gas-phase dissociative ionization e⁻ + PCl2(hmds) → PCl(hmds)⁺ + Cl + 2 e⁻, hmds: bis(trimethylsilyl)amido by B2GP-PLYP-D3(BJ)//ωB97X-D3(BJ) (remark: not checked against measurements) → thermochemical threshold at 0 K 9.69 eV
isolated slab with 5 metal-atom layers built from bulk P42/nmc HfO2 in the (101) orientation, hkl for a 3.6 × 3.6 × 5.2 Å cell, 4 O_ads (peroxo) per 45 Å² cell per side by r2SCAN+rVV10 (remark: not checked against measurements; only metastable; rough) → E(triplet) − E(singlet) 3.2 eV
beta-gallium(III) oxide, Sb_Ga center, Ga site with O coordination number 6 and average bond distance 2.00 Å, supercell moment 1 μB for charge +1, 0 μB for charge 0 by DFT-HSE06 (remark: one charge is never the lowest (negative U); the host also self-traps holes; such barriers missed their lab check, and real ones can be far lower) → classical h⁺ capture barrier (CCD curve crossing, q_initial = 0) 1.09 eV, Marcus barrier for valence-band hole capture by the 0 charge state 1.08 eV
HZO (HfZrO4) (Pc, No. 7), Co_Hf center, polar orthorhombic phase, Hf and Zr in alternate (001) planes, charge +1, spin 1, about C1 symmetry, nucleus: O with 1 Co at 1.89 Å, 1 Zr at 2.48 Å and 1 Hf at 2.55 Å, 1.89 Å from the atom with the most spin by r2SCAN on HSE06 geometries (remark: a lower, rearranged state exists; the ground state is unsure; in a test radical the isotropic part was over 25% off the all-electron value) → Fermi contact hyperfine coupling a_iso of ¹⁷O -51.7 MHz, anisotropic part b of the ¹⁷O hyperfine interaction (A∥ = a_iso + 2b) -56.6 MHz
4H-silicon carbide, B_C-Mg_Si, quasi-cubic (k) C and Si sites, total magnetic moment 0 μ_B for q = -1 and 1 μ_B for q = -2, metastable configuration for q = -1 by HSE06 + one-dimensional multiphonon theory (remark: other routes probably dominate; depends on where the coupling is taken; such values missed their lab check badly, and real capture can be far faster) → direct nonradiative multiphonon hole capture cross section at T = 300 K, initial charge state -2 4.8e-23 cm², direct nonradiative multiphonon hole capture cross section at T = 150 K, initial charge state -2 6.1e-23 cm², direct nonradiative multiphonon hole capture cross section at T = 450 K, initial charge state -2 7.7e-23 cm², direct multiphonon hole capture coefficient at 300 K for the defect in charge state -2 4.4e-16 cm³/s, local Arrhenius activation energy of the cross-section for capturing a hole at charge -2, near 300 K 0.01 eV
transition state in the aqueous oxidation of the Ge-Ge bond of GeH2(GeH3)-GeH3 (a cluster model of germanium) by H2O2, no further explicit waters, etchant at 1 mol/L, one-step oxidation; at this point: 2 Ge-O bonds form, Ge-Ge breaks, O-O breaks and H transfer by B3LYP-D4/C-PCM (remark: a closed shell was kept, though an open one is lower) → Ge–Ge distance to the leaving group 2.646 Å, absolute value of the imaginary frequency 511 1/cm, Ge-O distance (forming bond) 2.343 Å, entering group–reaction centre–leaving group angle 56 degrees
homogeneous gas reaction WO2Cl2 + H2S → WO(OH)(SH)Cl2 (addition route) by r2SCAN-D4//ωB97X-D3(BJ) (remark: not checked against measurements) → activation enthalpy at 298 K relative to the separated reactants on the singlet surface 48.8 kJ/mol
IGZO (InGaZnO4) (P2/m, No. 10), Si_Ga-V_Ga, cation-ordered structure, total magnetic moment 1 μB for q = +1 and 0 μB for q = 0 by DFT-HSE06 (remark: one charge is never the lowest (negative U)) → mass-weighted lattice relaxation ΔQ between the +1 and 0 charge states 4.07 amu^½ Å, peak atomic displacement for the +1/0 charge-state pair 0.33 Å
α-aluminum oxide, Cd_Al center, charge +1, spin 1, about C3 symmetry, nucleus: O with 4 Al at 1.85 to 2.00 Å, 3.81 Å from the atom with the most spin, mean of 3 alike by r2SCAN on HSE06 geometries → ¹⁷O CQ 2.09 MHz, local spin population from Voronoi analysis 0.039 electrons
amorphous In-Ga-Zn oxide (In:Ga:Zn = 1:1:4), O atom (bonded to 2 In and 2 Zn; 3.29 Å from the defect) at an O vacancy with one H 4.2 Å away (charge -1; as H on metal; the missing O was bonded to 1 In and 3 Zn; the metals nearest to the vacant site are Ga at 1.5 Å, In at 1.8 Å, Zn at 2.5 Å, Zn at 2.6 Å and Zn at 3.3 Å) by HSE06 on r2SCAN geometries (remark: such values missed their lab check; a learned potential made the glass; metals trap two of the electrons, and in HSE06 such forms are almost never as stable as charge +1) → ¹⁷O quadrupolar coupling constant C_Q -2.23 MHz
the reaction Ti(N(CH3)2)2Cl2* + Si* → Ti(N(CH3)2)2Cl* + SiCl* on Si-terminated C54-TiSi2(111) precovered with 8.8 Si per nm², 1.82 nm² cell by RPBE//rev-vdW-DF2 (remark: the search may have missed a lower arrangement of the layer; the barrier may be too low, as DFT didn't follow the whole path; it binds differently on the clean surface; the clean surface's cell may differ in width) → TS energy shift, covered minus clean surface, gas-referenced 0.13 eV
a regular Si-O bond near the interface of amorphous SiO2 on β-Ga2O3(-201), 1.7 Å into the amorphous SiO2 from interface 1, total charge 0, reaction: Si-O + H2O → Si-OH + H-O by RPBE (remark: one path at one site in one model; the bonds that change differ from those named; not checked against measurements) → forward activation energy 0.12 eV, reverse reaction barrier 1.08 eV, EFS − EIS -0.96 eV
ZB indium phosphide, P_In-Si_In, charge +2, spin 1/2, about Cs symmetry, nucleus: Si with 4 P at 2.28 to 2.30 Å, part of the defect, 2.28 Å from the atom with the most spin by r2SCAN on HSE06 geometries → local spin population from Voronoi analysis 0.043 electrons
niobium disilicide (NbSi2) (P6222, No. 180), B bound to the Si vacancy, B coordination: 7 Si + 5 Nb by DFT-r2SCAN → lowest of the three local vibrational mode energies of B (host atoms fixed) 29 meV, second-lowest of the three local vibrational mode energies of B (host atoms fixed) 29 meV, highest B vibrational frequency ħω in the rigid-lattice approximation 42 meV
*HCOOH → *HCOO + *H on Mo(321) predosed with iodine to 5.4 atoms nm⁻², cell cross-section 1.11 nm^2 by RPBE//rev-vdW-DF2 (remark: any barrier to entering the layer is left out) → transition-state energy relative to the gas-phase reactant 0.85 eV
bilayer of GaSe-type GaInTe2 (Te-Ga-In-Te from the bottom) in AbbA CaaC stacking, stacking written from the bottom layer up, anion sites capitalized by DFT (LDA) (remark: not checked against measurements) → valence band maximum with respect to the top-surface vacuum level -5.179 eV, E_CBM − E_vac (top side) -4.416 eV
bond scission step Si(CH3)3(OC(CH3)(CHC(CH3)(O)))(ad) → Si(CH3)2(OC(CH3)(CHC(CH3)(O)))(ad) + CH3(ad) at the (0001) face of Co by harmonic transition-state theory on r2SCAN+rVV10//rev-vdW-DF2 (remark: the same calculation in rev-vdW-DF2 missed its lab check on barriers; its magnetic state may differ from rev-vdW-DF2's; DFT didn't follow the whole path) → 300 °C reverse rate constant per site at unit coverages, log10(k/s⁻¹) -1.0
amorphous Ga-Zn-O with Ga:Zn = 2:1, O atom (of a hydroxyl; neighbours Ga at 1.91 Å (which has 5 O), Zn at 1.93 Å (4 O); H at 0.984 Å; 0.98 Å from the defect) at interstitial H (charge +1; as a hydroxyl; nearest metals Ga at 2.4 Å, Ga at 2.5 Å, Zn at 2.5 Å, Ga at 2.6 Å and Ga at 3.4 Å), 1 eV broadening applied, energy calibrant: measured ZnO peak by LAK with a full core hole on r2SCAN geometries (remark: not checked against measurements; a learned potential made the glass; includes a lasting rearrangement of the glass) → O K-edge XANES peak height (absolute cross section, peak 1 of 4) 1.26 Mb, O K-edge absorption cross section at the 2nd of 4 peaks 0.81 Mb, photoabsorption cross-section σ at the 3rd of 4 O K-edge peaks 0.73 Mb, O K-edge XAS peak cross-section (peak 4 of 4) 0.46 Mb
adsorbate-free wurtzite-type ZnO(10-10), C atom (in C2H6N; bonded to 3 H and N; one of 2 alike) of the adsorbed product of the step SiH(NMe2)3 → SiH(NMe2)2* + NMe2*, surface coverage 0.75 nm⁻² by HSE06 ΔSCF on r2SCAN+rVV10 geometries (remark: not checked against measurements; the product may have lower forms) → C 1s core-electron binding energy shift (ΔCEBE) from C attached to 3 H and one N in gaseous (Me2N)3SiH -1.00 eV
first transition state in the aqueous cleavage of the Si-O bond of Si(OH)3-OSi(NH2)3 (a cluster model of silicon oxynitride) by acid hydrolysis with H3O⁺, 3 further explicit waters, etchant at 1 mol/L, associative path; at this point: Si-O forms and 2 H transfers by ωB97M-V/SMD//B3LYP-D4 → bond order (Wiberg) of the Si–O linkage to the departing fragment 0.61, central Si atomic charge (IAO) 1.87 e, IAO partial charge of the leaving oxygen atom -1.01 e, Si-O Wiberg bond order (forming bond) 0.51
a-InGaZnO (In:Ga:Zn = 2:3:1), O atom (bonded to 1 In and 2 Ga at 1.84 to 2.14 Å), defect-free, melt-quenched sample 8 by LAK on r2SCAN geometries (remark: such values missed their lab check; a learned potential made the glass) → ¹⁷O quadrupolar coupling constant C_Q 5.04 MHz
the gas-phase reaction TiCpF3 → TiCpF2 + F by a collision-limit estimate on r2SCAN-D4//PBE0-D3(BJ) (remark: not checked against measurements) → maximum possible log10 k∞ at 200 °C, k∞ in s⁻¹ -42.7, maximum possible log10 k∞ at 300 °C, k∞ in s⁻¹ -32.2, maximum possible log10 k∞ at 400 °C, k∞ in s⁻¹ -24.9
amorphous In-Ga-O with In:Ga = 3:1, In atom (bonded to 6 O; 2.82 Å from the defect) at an O vacancy with one H 2.3 Å away (charge -1; as H on metal; the missing O was bonded to 4 In; the metals nearest to the vacant site are Ga at 1.6 Å, In at 2.2 Å, In at 2.3 Å, In at 2.6 Å and In at 3.7 Å) by HSE06 on r2SCAN geometries (remark: such values missed their lab check, which had only other elements; a learned potential made the glass; it may ionize in a larger cell; metals trap two of the electrons, and in HSE06 such forms are almost never as stable as charge +1) → ¹¹⁵In quadrupolar coupling constant C_Q 138 MHz
CaF2 (Fm-3m), Ni migration by the interstitial mechanism, path: the lowest for long-range travel, charge +2 by DFT-r2SCAN (remark: a rival form or path lies close; the supercell may bias an open shell's anisotropy; not checked against measurements) → lowest slope of migration energy vs. tensile biaxial strain in the (001) plane among hop orientations -125 meV/%, rate of change of the diffusion barrier with equibiaxial tensile strain in the (001) plane, highest value over orientations -54 meV/%, smallest signed change in migration barrier per unit tensile strain over all orientations, uniaxial stress along [110] -118 meV/%, highest change in migration barrier per unit tensile strain over all orientations, uniaxial stress along [110] 51 meV/%
Si-N bond-breaking reaction in wet etching of silicon nitride by aqueous HF plus H3O⁺ (cluster model Si(NH2)3-NHSi(OH)3), explicit solvation by 3 extra waters, 1 molar etchant in preassociated form, associative channel by LC-ωPBE-D3(BJ)/SMD//B3LYP-D4 (remark: this method missed its lab check) → G_rel of the reactant complex (RC) at 25 °C, with the infinitely separated reactants set to zero -48.3 kJ/mol, Gibbs free energy of TS2 (Si–O bond formation) relative to the separated reactants at 25 °C -82.3 kJ/mol
tungsten disilicide (WSi2) (I4/mmm, No. 139), He bound to the W vacancy, He coordination: 10 Si + 4 W by DFT-r2SCAN → shortest He-Si interatomic distance 2.57 Å, shortest He-W interatomic distance 3.20 Å, He–vacancy distance (vacancy on the nearest ideal W site) 0.00 Å
hexagonal La2O3 with a bare (0001) surface, O atom (bonded to Ru, and to La of the surface; one of 3 alike) of intact adsorbed RuO4, surface coverage 0.83 nm⁻² by r2SCAN on r2SCAN+rVV10 geometries → net Bader charge of the oxygen atom in the ground state -0.69 e
aqueous-solution reaction H3PO4 + Sn(OH)3(OSnF(OH)2) ⇌ SnF(OH)2(OP(O)(OH)2) + Sn(OH)4, read left to right, purely implicit solvation in pure water, undissociated molecules at 1 M by DLPNO-CCSD(T)/CBS//B3LYP-D4 plus ωB97M-V/SMD solvation (remark: checked against only a few measurements) → Gibbs free energy of reaction at 25 °C -3.0 kJ/mol
Zn/Hf co-substituted AlN in the layered hexagonal phase, kept flat, with cation-site fractions of 8.33% and 8.33%, respectively, film constrained in plane to the (0001) net of the wurtzite phase, equibiaxial strain -2%, alloy modeled by one Al40Zn4Hf4N48 SQS by r2SCAN+rVV10 → effective coordination number of Al 3.2, average first-shell bond length of Al 1.787 Å, effective coordination number of Zn 3.1, average first-shell bond length of Zn 1.883 Å, effective coordination number of Hf 3.9, average first-shell bond length of Hf 1.977 Å
bare Al(111) surface, Cl atom (bonded to Al of the surface) of reacted SiHCl3 (split into Cl2HSi (on Al) and Cl (on Al)), surface coverage 0.91 nm⁻² by RPBE ΔSCF on r2SCAN+rVV10 geometries (remark: not checked against measurements; other products may be lower) → BE(Cl 2p3/2) + Φ(adsorbate-free surface) − BE(Cl 2p3/2, Cl bonded to Si in SiHCl3 gas) -4.37 eV
wurtzite AlN (P63mc), Pt on Al's site, charge +2, spin 1/2, about Cs symmetry, nucleus: Al with 4 N at 1.86 to 1.90 Å, 3.23 Å from the atom with the most spin, mean of 2 alike by DFT-HSE06 (remark: the isotropic part lacks core polarization) → isotropic hyperfine parameter a for ²⁷Al 2.66 MHz, b(²⁷Al) = (A∥ − A_iso)/2 1.83 MHz
a-InGaZnO (In:Ga:Zn = 2:1:2), Ga atom (bonded to 4 O at 1.80 to 1.86 Å), defect-free, melt-quenched sample 6 by r2SCAN with semicore states (remark: such values missed their lab check; a learned potential made the glass) → C_Q(⁷¹Ga) -17.2 MHz